Computed values

Ca3AsP in Pnma, no. 62 was studied in r2SCAN, where its calculated band gap equals 1.4 eV.
Within r2SCAN, ThHf2Fe9 in P63/mmc is found to have a calculated band gap of 0.0 eV.
Zn2Os2O7 in I4_122, no. 98 was studied in HSE06, where its calculated band gap equals 1.5 eV.
Within r2SCAN+rVV10, GeSb2Se7 in P-1, no. 2 is found to have a calculated band gap of 0.5 eV.
Within r2SCAN+U, GaV2O5 in C2/c, no. 15 is found to have a calculated band gap of 0.8 eV.
AlHTe in I2_12_12_1, no. 24 was studied in r2SCAN+rVV10, where its calculated band gap equals 0.9 eV.
Sr3(AsO4)2 (strontium orthoarsenate) in R-3m, no. 166 was studied in HSE06, where its calculated band gap equals 6.2 eV.
Ge3Se4 in P3, no. 143 was studied in r2SCAN+rVV10, where its calculated band gap equals 0.3 eV.
ScIn3Se6 in P3m1, no. 156 was studied in r2SCAN+rVV10, where its calculated band gap equals 1.1 eV.
Within HSE06, Cs8O(N3)3(SeO4)F in P1 is found to have a calculated band gap of 3.1 eV.
Within r2SCAN, K5In7 in P4/mmm, no. 123 is found to have a calculated band gap of 0.0 eV.
Li3RuO4 in P2/c was studied in HSE06, where its calculated band gap equals 2.8 eV.
HfSnMoTe6 in P-3, no. 147 (ISPIN = 1) was studied in r2SCAN+rVV10, where its calculated band gap equals 0.0 eV.
Within r2SCAN+rVV10, Cu5O4F in P1, no. 1 is found to have a calculated band gap of 0.3 eV.
Na4WO5 in C2/m was studied in r2SCAN, where its calculated band gap equals 3.8 eV.
Within r2SCAN+rVV10, BiScIrO6 in P-6c2, no. 188 is found to have a calculated band gap of 0.3 eV.
Fe2TaAl in P3m1, no. 156 was studied in HSE06, where its calculated band gap equals 0.0 eV.
Ga2O3 in Immm was studied in DD-RSH-CAM with spin-orbit coupling, where its calculated band gap equals 5.5 eV. As measured, Ga2O3 (phase not stated) has a band gap of 4.8 eV (native surface oxide on Ga).
Within r2SCAN, La2Be2GeAs in P63mc is found to have a calculated band gap of 0.0 eV.
HgBeO2 in P1, no. 1 was studied in r2SCAN+rVV10, where its calculated band gap equals 1.8 eV.
Within r2SCAN+rVV10, AlGeTe in R-3m, no. 166 is found to have a calculated band gap of 0.9 eV.
Within r2SCAN+U, CaNiMoO6 in P-1, no. 2 is found to have a calculated band gap of 0.9 eV.
YbMnSiO5 in P-1, no. 2 was studied in HSE06, where its calculated band gap equals 2.3 eV.
Ca3N2 in C2/m was studied in DD-RSH-CAM, where its calculated band gap equals 1.4 eV. When Ca3N2 (α, anti-bixbyite, Ia-3) is measured, the band gap is 1.55 eV.